Calculated properties

ScAsO4 (I41/a)
functional: mBEEF
electron effective mass: 1.01 electron masses

Cd3Al2Te6 (R3)
functional: mTASK
electron effective mass: 0.23 electron masses

B3N2P (C222)
functional: mTASK
electron effective mass: 0.32 electron masses

ordered Mg0.5Zn0.5MoN2 (P-3m1)
functional: r2SCAN meta-GGA
electron effective mass: 0.71 electron masses

BaPbWO6 (P312)
functional: r2SCAN meta-GGA
electron effective mass: 0.48 electron masses

ordered AlP0.25As0.5Sb0.25 (R3m)
functional: DFT-LDA
electron effective mass: 0.32 electron masses

In3ScO6 (R-3)
functional: r2SCAN meta-GGA
electron effective mass: 0.27 electron masses

Al3Tl2P3S3 (Pm)
functional: r2SCAN meta-GGA
remark: doubtful
electron effective mass: 0.29 electron masses